According to detailed balance with unit sticking on optB88-vdW//rev-vdW-DF2, CO adsorbed on the Si/Ti termination of Ti5Si3(0001) (remark: the same calculation in rev-vdW-DF2 missed its lab check on binding energies; the program warned about an electronic state) has a log10(k_des/s⁻¹) at 200 °C of -9.7, a log10(k_des/s⁻¹) at 300 °C of -5.1 and a log10(k_des/s⁻¹) at 400 °C of -1.9. At the r2SCAN+rVV10 level, a short-circuited V(001)/KNbO3(001)/V(001) capacitor with a tetragonal P4mm film (17 cation planes thick, ending in KO, bcc V strained to fit the film, started as one domain, polarity named as it started, planes counted from the interface that the polarization points away from) (remark: not checked against measurements; the electrode is strained by up to 5.8%; the film split into two opposed domains, so its polarization and field are only means) shows a local density of states at the Fermi energy in cation plane 7 of 0.0069 per eV per cation, a local density of states at the Fermi energy in cation plane 8 of 0.69 per eV per cation, a local density of states at the Fermi energy in cation plane 9 of 0.011 per eV per cation, a local density of states at the Fermi energy in cation plane 10 of 0.98 per eV per cation, a local density of states at the Fermi energy in cation plane 11 of 0.012 per eV per cation and a local density of states at the Fermi energy in cation plane 12 of 0.82 per eV per cation. According to PBEsol on r2SCAN geometries, Ir impurity in cobalt disilicide (Fm-3m) (chemical potentials bounded by the elemental phases or spontaneous vacancy formation, competing compounds not considered) (remark: the same calculation in r2SCAN missed its lab check; this route is in doubt) has a Q (V_Co mechanism, equilibrium, Co-rich, from the most stable site) of 5.65 eV, an equilibrium E_a for Si-vacancy-assisted diffusion from the ground-state site, Co-rich of 4.19 eV, an equilibrium E_a for Co-vacancy-assisted diffusion from the ground-state site, Si-rich of 2.95 eV and a Q (V_Si mechanism, equilibrium, Si-rich, from the most stable site) of 6.70 eV. At the r2SCAN level, an oxygen–carbon defect pair (O_i–C_i) in 4H-carborundum (4H polytype, charge -1, Cs symmetry, local vibrational mode: the 4th highest of 5 found about its light atoms, mostly of atoms other than the defect's C and O, in a phonon gap) shows a fraction of the mode's kinetic energy localized on the defect's O atom of 0.03, a kinetic energy fraction of the mode localized on the larger contributor of the 2 Si neighbors at 1.94 Å from the defect O of 0.03 and a mode KE fraction on one Si at 1.94 Å from defect O (lower of 2 values) of 0.02.